DFT results

When a Bi atom occupying a Pb lattice site in CdPb2S2Se (I4/mmm) (1 out of 10) is calculated with optB88-vdW (remark: doubtful: it includes the strain energy of another functional's geometry), the substitution energy is 0.80 eV. When VSe2 (Cmcm) is calculated with LDA, the density of states within about 0.4 eV of the Fermi level is 0.515 states/eV per atom, the spin polarisation near the Fermi level is -23.88 % and the largest spin moment on one atom is 0.948 μB. We ran PBEsol on a neutral F self-interstitial in LiRbSiF6 (P312) (27-atom supercell) and found that its net spin moment of the cell is 1 μB and its largest spin moment on one atom is 0.684 μB. We ran r2SCAN+D4 on a two-dimensional (2D) nanosheet of 4H-CdBr2 (N = 4 layers) and found that its electron affinity is 4.04 eV.